Calculated properties

According to HSE06-D3(BJ)//r2SCAN+rVV10, the reaction H* + H* → H2(g) (recombinative desorption) at two bonded surface atoms (Al-H and N-H) on otherwise uncovered (10-10) surface of GaN (1.32 nm² surface cell) (remark: not checked against measurements) has an overall reaction energy, products separated of 1.84 eV, a ΔE(ads. products), pre-desorption reaction energy of 1.54 eV and a product desorption energy of 0.29 eV.
At the optB88-vdW//r2SCAN+rVV10 level, the reaction RuO4 → RuO3* + O* at a full inhibitor layer of trimethylamine (bound by NMe3 → C3H8N* + ½ H2; 3.2 per nm²) on Ru (0001), bare (1.57 nm² supercell) (remark: not checked against measurements) shows an adsorbed-product state energy with respect to the isolated reactants of -4.26 eV.
At the rev-vdW-DF2//r2SCAN+rVV10 level, the reaction Mo(CO)6 → Mo(CO)5* + CO at a full inhibitor layer of butyltrihydroxysilane (bound by Si(nBu)(OH)3 + H* → SiC4H11O2* + H2O; 2.8 per nm²) on amorphous SiO2 with 4.1 OH/nm² (1.45 nm² supercell) (remark: not checked against measurements; one patch of a glass that a learned potential made; the slab has a lower form) shows an adsorbed-product state energy with respect to the isolated reactants of 1.45 eV and an E(separated products) − E(separated reactants) of 1.77 eV.
At the r2SCAN+rVV10 level, the reaction GaCl3 → GaCl2* + Cl* at a full inhibitor layer of butanethiol (bound by BuSH → C4H9S* + ½ H2; 5.9 per nm²), less one molecule per cell, on Mo (110), bare (1.54 nm² supercell) (remark: not checked against measurements; other bonds change too; the inhibitors move aside, over an unknown barrier) shows an adsorbed-product state energy with respect to the isolated reactants of -3.23 eV.
According to r2SCAN+rVV10//rev-vdW-DF2, CHCHCCHCH_ad → CHCHCCHC_ad + H_ad on TiSi2(021) (C49 phase, Si termination, axes b > c > a) (remark: not checked against measurements) has a ΔE of reaction with adsorbates at infinite separation of 0.28 eV.
At the optB88-vdW//rev-vdW-DF2 level, the reaction ring-C6* → chain-C6* on Al/Ir-terminated IrAl(110) (chain-C6: a chain of bare carbon atoms, ring-C6: a ring of bare carbon atoms) (remark: not checked against measurements) shows a ΔE of reaction with adsorbates at infinite separation of -0.86 eV.
According to r2SCAN+rVV10, the reaction F* + aniline → NHPh* + HF on TiN(111), with a full layer of F in the places of the next N (0.93 nm² cell) (remark: not checked against measurements) has an adsorbed-product state energy with respect to the isolated reactants of 0.92 eV, an E(separated products) − E(separated reactants) of 1.20 eV and a by-product desorption energy of 0.28 eV.
At the r2SCAN+rVV10//rev-vdW-DF2 level, the reaction Rh(C2H4)* → Rh* + C2H4* on Rh(211) (remark: this method puts whole depositions too far uphill; the slab's lower magnetic state isn't used) shows a ΔE of reaction with adsorbates at infinite separation of -0.10 eV.
At the r2SCAN+rVV10//rev-vdW-DF2 level, the surface reaction Co(cyclo[CCHCHCHCH])(CO)2_ads → Co(CO)2_ads + cyclo[CCHCHCHCH]_ads on Co(0001) (remark: this method puts whole depositions too far uphill; its magnetic state may differ from rev-vdW-DF2's) shows a ΔE of reaction with adsorbates at infinite separation of 0.76 eV.
According to HSE06-D3(BJ)//r2SCAN+rVV10, the etch step (*N)2Si(OH)2 + HCOOH(g) → (*N)Si(OCHO)(OH)2 + *NH (HCOOH breaking the Si-N back bond; once the site has reacted with 1 H2O; the site also has a dative bond to *NH2) on β-Si3N4(0001) with 6.0 NH2 and 6.0 NH per nm² (1.50 nm² cell) (remark: not checked against measurements; other bonds change too) has a reaction energy from the separated reactants to the product, at the best site found of -1.31 eV.
According to RPBE//rev-vdW-DF2, the reaction Ti(CH3)2Cp2* → Ti(cyclo[CCHCHCHCH])(CH3)2(Cp)* + H* on Al-terminated Al3Ti(110) (remark: this method puts whole depositions too far uphill) has a ΔE of reaction with adsorbates at infinite separation of 0.57 eV.
At the optB88-vdW//rev-vdW-DF2 level, Rh(CH2CHCH2)(CH2CCH2) dissociation into Rh(CH2CHCH2) and CH2CCH2 on the Si-terminated (011) surface of MnP-type RhSi (lattice axes b < a < c) (remark: this method puts whole depositions too far uphill) shows a ΔE of reaction with adsorbates at infinite separation of -0.04 eV.
According to RPBE//rev-vdW-DF2, N loss from adsorbed MoNCl to give MoCl* and N* on β-Mo2N(001) with Mo/N termination (remark: this method puts whole depositions too far uphill) has a ΔE of reaction with adsorbates at infinite separation of 0.43 eV.
According to r2SCAN+rVV10, the etch step (*Si)GeI3 + I2(g) → *SiI + GeI4(g) (I2 breaking the last Ge-Si back bond) on Si(111) with a full layer of H, one on each top Si atom (1.15 nm² surface cell) (remark: not checked against measurements) has an energy of reaction between the separated reactants and the separated products of -1.20 eV.
At the RPBE//rev-vdW-DF2 level, SiClI3(ads) → SiI3(ads) + Cl(ads) on Si-terminated NbSi2(10-12) (remark: not checked against measurements) shows a ΔE of reaction with adsorbates at infinite separation of -1.13 eV.
At the r2SCAN+rVV10//rev-vdW-DF2 level, the dissociation step *CH3C(CH)NC(CH3)(O)NC(CH2)CH2 → *CH3C(CH)NC(CH3)O + *CH2C(CH2)N on the (111) facet of Cu (remark: not checked against measurements) shows a ΔE of reaction with adsorbates at infinite separation of -0.37 eV.
At the rev-vdW-DF2 level, the dissociation of adsorbed CH3CH into adsorbed CH3 and CH on the Al-terminated Al3Ta(110) surface (remark: not checked against measurements) shows a ΔE of reaction with adsorbates at infinite separation of 0.22 eV.
According to optB88-vdW//rev-vdW-DF2, WBr* → W* + Br* on W(110) (remark: this method puts whole depositions too far uphill) has a ΔE of reaction with adsorbates at infinite separation of -0.12 eV.
According to ωB97M-V//r2SCAN+rVV10, the ligand transfer F* + NbCl5 → Cl* + NbFCl4, which hands Cl to a top Hf atom (originally bonded to 5 F and 3 O) on fluorinated (-111)-oriented slab of monoclinic HfO2 with 18.3 × 10¹⁴ fluorine atoms per cm² (1.31 nm² surface cell) (remark: not checked against measurements; the product has a lower form; the starting site has a lower form; the surface is metastable, as it has a lower form) has an energy of reaction between the separated reactants and the separated products of 0.55 eV and an E_des of the gaseous product of 1.57 eV.